Simulation summary

HSE06+D3(BJ) gives V3NbO10 (#6) a transverse speed of sound in a polycrystal of 3.399 km/s and an elastic Debye temperature of 487.0 K. r2SCAN predicts that InRu2Y3 (#123) has a volume of 21.9 Å³ per atom.